DFT results

Task: estimate the PBEsol ΔSCF on r2SCAN+rVV10 geometries result for a C atom (in C12H33HfN4; bonded to 3 H and N; 2.3 Å above the adsorbate-free surface's top heavy atom; one of 2 alike) of reacted Hf(NEtMe)4 (turned into C12H33HfN4 (with H from the slab, on O)) on α-quartz SiO2(0001) with 9.7 geminal silanols per nm² (coverage 0.70 per nm²) (remark: its lab check passed, but had no case like this; other products may be lower).
Answer: BE(C 1s) relative to E_vac of the surface prior to adsorption (single-line experimental calibration) 290.75 eV